| formula | symmetry | system | functional | remark | result |
|---|---|---|---|---|---|
| Mo2SnGe | No. 160 | - | PET-OMat-S (machine-learned potential) | - | lowest optical phonon at the zone centre (negative if imaginary) 97.69 cm⁻¹ |
| Ti2RhAl5 | No. 12 | - | PET-OMat-S (machine-learned potential) | - | lowest optical phonon at the zone centre (negative if imaginary) 41.93 cm⁻¹ |
| TaCu3Al | No. 63 | - | MACE-MPA-0 (machine-learned potential) | doubtful: it relaxed to a cell whose proportions differ from the given one's by over 8% | lowest optical phonon at the zone centre (negative if imaginary) 80.39 cm⁻¹ |
| CO2 | No. 136 | at 3 GPa | HSE06+D3 | - | lowest optical phonon at the zone centre (negative if imaginary) 126.0 cm⁻¹ |
| Ti2In3 | No. 83 | - | GGA-PBEsol | - | lowest optical phonon at the zone centre (negative if imaginary) 96.83 cm⁻¹ |
| Li3PtPd8 | No. 166 | - | GGA-PBEsol | - | lowest optical phonon at the zone centre (negative if imaginary) 37.52 cm⁻¹ |
| ScTi2B6 | No. 191 | - | GGA-PBEsol | - | lowest optical phonon at the zone centre (negative if imaginary) 283.9 cm⁻¹ |
| Cu6GaSb | No. 25 | - | GGA-PBEsol | - | lowest optical phonon at the zone centre (negative if imaginary) 85.35 cm⁻¹ |
| Cd3Dy | Fm-3m | - | MACE-MPA-0 (machine-learned potential) | not the ground state | lowest optical phonon at the zone centre (negative if imaginary) 88.12 cm⁻¹ |
| KInCl3 | No. 146 | - | GGA-PBEsol | - | lowest optical phonon at the zone centre (negative if imaginary) 54.24 cm⁻¹; mean electronic relative permittivity 3.543; long-wavelength refractive index (mean over directions) 1.882 |
| Mo2IrO6 | No. 164 | - | GGA-PBEsol | not the ground state | lowest optical phonon at the zone centre (negative if imaginary) 147.0 cm⁻¹ |
| urea phase I (CH4N2O) | - | at 2 GPa | r2SCAN+D3(BJ) | - | lowest optical phonon at the zone centre (negative if imaginary) 29.05 cm⁻¹ |
| AuCu2Sn3 | No. 194 | - | SevenNet-0 (machine-learned potential) | - | lowest optical phonon at the zone centre (negative if imaginary) 30.75 cm⁻¹ |
| Co3Pd2Si5 | No. 12 | - | MACE-MPA-0 (machine-learned potential) | - | lowest optical phonon at the zone centre (negative if imaginary) -101.6 cm⁻¹ |
| Bi2O5 | No. 15 | - | MACE-MPA-0 (machine-learned potential) | - | lowest optical phonon at the zone centre (negative if imaginary) 63.81 cm⁻¹ |
| SrAlGe | No. 187 | - | r²SCAN | - | lowest optical phonon at the zone centre (negative if imaginary) 61.61 cm⁻¹ |